Calculated properties

compound & symmetry & case & theory & remark & result \\
\hline
cubic K2WCuF6 & Fm-3m & - & PBEsol & doubtful & directional harmonic mean hole mass ⟨1/m_h*⟩⁻¹ 4.629 m0 \\
rhombohedral ordered PbZr0.5Ti0.5O3 & R3m & biaxially strained by +1% in the (0001) plane, cell otherwise fixed & r²SCAN & - & directional harmonic mean hole mass ⟨1/m_h*⟩⁻¹ 0.700 m0; strain-induced change in total energy 2.876 meV per atom; average in-plane stress (tensile positive) 3.327 GPa \\